Calculated properties

clean β-Si3N4(10-10) slab, surface N atom (bonded to 3 Si; 2.0 Å below the adsorbate-free surface's top heavy atom; N-Si 1.74 to 1.76 Å) beside intact adsorbed Hf(NMe2)4, θ = 0.76 nm⁻²; HSE06 ΔSCF on r²SCAN+rVV10 geometries (remark: its lab check passed, but had no case like this; at best metastable, as a reacted form is lower; a bond of the surface opens); N 1s binding energy (referenced to the vacuum level of the adsorbate-free surface, calibrated to one measured line): 403.09 eV; nitrogen 1s core-electron binding energy shift (ΔCEBE) from the same level in the substrate: -0.50 eV
hydroxylated monoclinic HfO2(001), with 7.6 bridging OH per nm², N atom (bonded to 2 C and Hf; one of 2 alike) of intact adsorbed HfCp(NMe2)3, coverage 0.95 per nm²; PBEsol ΔSCF on r²SCAN+rVV10 geometries (remark: its lab check passed, but had no case like this; partly dissociated, with a bond stretched by over 18%; at best metastable, as a reacted form is lower); N 1s binding energy (referenced to the vacuum level of the adsorbate-free surface, calibrated to one measured line): 402.64 eV